First-principles data

amorphous In-Ga-Zn oxide (In:Ga:Zn = 1:4:1), O atom (neighbours Ga at 1.80 Å (which has 3 O), Ga at 1.86 Å (4 O), In at 2.60 Å (6 O); 2.96 Å from the defect) at an O vacancy (charge +1; the missing O was bonded to 1 In and 2 Ga; nearest metals Ga at 1.8 Å, Ga at 1.9 Å, In at 2.2 Å, Ga at 3.0 Å and Ga at 3.2 Å); DFT-r2SCAN (remark: not checked against measurements; a learned potential made the glass; this form is never the stable one in HSE06); ¹⁷O isotropic hyperfine coupling constant: -29.4 MHz; ¹⁷O hyperfine coupling A<sub>xx</sub> (smallest-magnitude principal value): -15.4 MHz; ¹⁷O hyperfine principal value (intermediate in magnitude): -15.9 MHz; largest-magnitude principal value of the ¹⁷O hyperfine tensor: -56.9 MHz
β-Si<sub>3</sub>N<sub>4</sub> (P6<sub>3</sub>/m), pair made of substitutional Mg on the Si site and an O interstitial (Mg<sub>Si</sub>–O<sub>i</sub>), most stable configuration of each charge state; DFT-r2SCAN (remark: not checked against measurements); (−/2−) charge transition level above the VBM: 1.12 eV; pressure derivative of the (-1/-2) level position above the valence-band maximum: -5 meV/GPa; rate of change with pressure of E<sub>C</sub> − E<sub>T</sub> for the (-1/-2) level: 19 meV/GPa
gas-phase dissociation GaH2Me → GaHMe + H; PBE0-D3(BJ)//ωB97X-D3(BJ) (remark: not checked against measurements); bond strength (BDE, 0 K): 3.28 eV
amorphous In-Ga-Zn oxide (In:Ga:Zn = 1:1:4), O atom (bonded to 1 Ga and 2 Zn; to 1 Ga and 3 Zn without the defect; 3.37 Å from the defect) at an O vacancy (charge +2; the missing O was bonded to 1 In and 3 Zn; nearest metals Zn at 2.0 Å, Zn at 2.3 Å, In at 2.4 Å, Zn at 2.6 Å and Zn at 3.3 Å); LAK on r2SCAN geometries (remark: such values missed their lab check; a learned potential made the glass); ¹⁷O C_Q: -2.92 MHz